First-principles data

r2SCAN+D3(BJ) predicts that Cu2TiSnO6 (space group Pmm2) (remark: not the ground state) has a volume per atom of 11.6 A^3/atom.

r²SCAN predicts that KLiTe (space group No. 62) has a density ρ of 3.298 g/cm³, a ⟨d<sub>NN</sub>⟩ of 3.072 Å, a unit-cell edge length a of 8.402 Å, a cell parameter along the b axis of 4.940 Å, a unit-cell parameter c of 8.425 Å and a K-site bond length averaged over the 16 nearest neighbours of 3.763 Å.

PBEsol predicts that ordered Mg<sub>0.5</sub>Zn<sub>0.5</sub>Te (space group No. 115) (3/3 SL) has an average lattice thermal conductivity at 300 K of 7.412 W/mK, a κ<sub>ph</sub>(300 K) perpendicular to the c axis of 8.211 W/mK, a c-axis component of the lattice thermal conductivity tensor at 300 K of 5.815 W/mK and an average lattice thermal conductivity of the isotopically pure crystal at 300 K of 7.617 W/mK.

PBEsol predicts that KInO<sub>2</sub> (space group No. 164) has a heat of formation of -1.62 eV per atom.

PBEsol predicts that Cs4Pt2S2TeSe (space group Cm) has a volume per atom of 31.0 A^3/atom.

PBEsol predicts that Y<sub>2</sub>SbTe (space group No. 123) (in the In<sub>2</sub>SbTe lattice) has a bulk resistivity × MFP, basal plane of 19.30 10⁻¹⁶ Ω m² and a ρλ product along [001] of 19.17 10⁻¹⁶ Ω m².

HSE06 gives ZnTe (space group No. 181) (+4.5% shear, axes [0001] and [1-100]) a calculated direct gap E<sub>g</sub>,dir of 1.260 eV, an energy relative to the unstrained structure of 4.978 meV/atom and a shear stress σ<sub>s</sub> of 1.353 GPa. In experiments on unstrained ZnTe (F-43m), the band gap is 2.28 eV (298 K).

vdW-DF2 gives TlMgGaCl<sub>6</sub> (space group No. 149) a C<sub>33</sub> of 19.88 GPa, a C<sub>44</sub> of 9.60 GPa, a ν<sub>H</sub> of 0.324, a polycrystalline longitudinal sound velocity of 3.209 km s⁻¹, a transverse sound velocity v<sub>t</sub> of the polycrystalline aggregate of 1.638 km s⁻¹ and a Debye temperature from elastic constants of 177.9 K.

optB88-vdW gives ScIn<sub>2</sub>Al (space group No. 123) (in the YIn<sub>2</sub>Al lattice) a calculated E<sub>g</sub> of 0.00 eV.

r²SCAN predicts that La<sub>2</sub>ZnO<sub>2</sub> (space group No. 139) has a volume per atom of 22.0 A^3/atom.

HSE06 gives Pd<sub>3</sub>Se<sub>2</sub> (space group No. 155) (pressurized to 5 GPa) (remark: without LO-TO splitting) a highest phonon wavenumber at q = 0 (without LO–TO splitting) of 237 cm^-1.

r2SCAN+rVV10 predicts that AcHgO6I (space group P312) (+1% biaxial strain in the (10-10) plane) has a volume per atom of 15.6 A^3/atom.